DFT results

DFT (r2SCAN) predicts that Hf substituting for Ba in Ruddlesden-Popper Ba2ZrO4 in I4/mmm (1 in 10) has a doped-site bond distance d_avg, averaged over the 9 nearest neighbours of 2.687 Å and a lattice volume change on a per-atom basis of -1.560 %.
DFT-PBEsol predicts that the (100) surface of TaNbIn in I4mm (3.5 Å film) has a workfunction of 3.8 eV.